First-principles data

1. Cs2MgGe (Cmcm): PBEsol lowest zone-centre optic mode frequency (negative when imaginary) 34.23 cm-1
2. TaZn3 (I4/mmm): HSEsol lowest zone-centre optic mode frequency (negative when imaginary) 83.07 cm-1
3. LaSb (P4/mmm): PET-OMat-S (machine-learned potential) lowest zone-centre optic mode frequency (negative when imaginary) 71.10 cm-1
4. Hg3Zn2STe4 (R3m): Stillinger-Weber (force field) lowest zone-centre optic mode frequency (negative when imaginary) 24.48 cm-1
5. Sc2Ni3MnGe4 (P-4m2): MACE-MPA-0 (machine-learned potential) lowest zone-centre optic mode frequency (negative when imaginary) 62.88 cm-1
6. t-Se: r2SCAN (remark: doubtful: it relaxed to a cell whose proportions differ from the given one's by over 8%) lowest zone-centre optic mode frequency (negative when imaginary) 91.81 cm-1
7. Zn3SSeTe (Imm2): Stillinger-Weber (force field) lowest zone-centre optic mode frequency (negative when imaginary) 88.56 cm-1
8. VCo2 (Immm): r2SCAN (remark: doubtful) lowest zone-centre optic mode frequency (negative when imaginary) 168.4 cm-1
9. FeNiAg2 (P4mm): PET-OMat-S (machine-learned potential) lowest zone-centre optic mode frequency (negative when imaginary) 83.34 cm-1
10. Rb4TlH5 (R-3m): SevenNet-0 (machine-learned potential) lowest zone-centre optic mode frequency (negative when imaginary) -182.8 cm-1
11. FeNi5 (P4/mmm): EAM (force field) lowest zone-centre optic mode frequency (negative when imaginary) 122.8 cm-1
12. PtPdAuGa (P4mm): HSE06 lowest zone-centre optic mode frequency (negative when imaginary) 70.02 cm-1
13. La2ScTe (Cmme): PET-MAD-S 1.6 (machine-learned potential) lowest zone-centre optic mode frequency (negative when imaginary) -102.6 cm-1
14. YPt2Sn2 (I4/mmm): PET-OMat-S (machine-learned potential) lowest zone-centre optic mode frequency (negative when imaginary) -50.59 cm-1
15. NbZn2In (P4/mmm): PBEsol lowest zone-centre optic mode frequency (negative when imaginary) 129.5 cm-1
16. W3Pt2Ni (P4/mmm): PBEsol lowest zone-centre optic mode frequency (negative when imaginary) 78.43 cm-1
17. Cd2Hg6S5Te3 (P3m1): Stillinger-Weber (force field) lowest zone-centre optic mode frequency (negative when imaginary) 18.04 cm-1
18. K2CdPb (Cmcm): SG4 lowest zone-centre optic mode frequency (negative when imaginary) 38.85 cm-1
19. CuAg3 (Pm-3m): PET-OMat-S (machine-learned potential) lowest zone-centre optic mode frequency (negative when imaginary) 99.38 cm-1
20. Hf4TiBN4 (I4/m): MACE-MPA-0 (machine-learned potential) lowest zone-centre optic mode frequency (negative when imaginary) 112.6 cm-1
21. Ir7Ga3 (C2/m): PBEsol lowest zone-centre optic mode frequency (negative when imaginary) -86.31 cm-1
22. Ge7Si (P-4m2): GFN1-xTB (tight binding) lowest zone-centre optic mode frequency (negative when imaginary) 54.18 cm-1
23. MgZn2WN4 (I-42m): PET-MAD-S 1.6 (machine-learned potential) lowest zone-centre optic mode frequency (negative when imaginary) 169.7 cm-1
24. Fe5BPb2 (I4/mcm): PET-OMat-S (machine-learned potential) lowest zone-centre optic mode frequency (negative when imaginary) -205.5 cm-1
25. Sn6CuTeSe (P-6): SevenNet-l3i5 (machine-learned potential) lowest zone-centre optic mode frequency (negative when imaginary) -70.24 cm-1
26. Sr10N4SeS3 (P1): PET-OMAD-S (machine-learned potential) lowest zone-centre optic mode frequency (negative when imaginary) 48.76 cm-1
27. Mg2Y3Sn (P-3m1): PBEsol lowest zone-centre optic mode frequency (negative when imaginary) 76.47 cm-1
28. La2Ag2Cu (C2/m): PBEsol lowest zone-centre optic mode frequency (negative when imaginary) 40.63 cm-1
29. Na2TiF6 (P-31m): PET-MAD-S 1.6 (machine-learned potential) lowest zone-centre optic mode frequency (negative when imaginary) 19.85 cm-1
30. K2NaZnF6 (I4/m): r2SCAN (remark: doubtful) lowest zone-centre optic mode frequency (negative when imaginary) 21.58 cm-1
31. Co3Ni2Cu (P3m1): PET-OMat-S (machine-learned potential) lowest zone-centre optic mode frequency (negative when imaginary) 68.03 cm-1
32. SrCa3Ir2Ag2N2 (Fmmm): vdW-DF2 lowest zone-centre optic mode frequency (negative when imaginary) 33.64 cm-1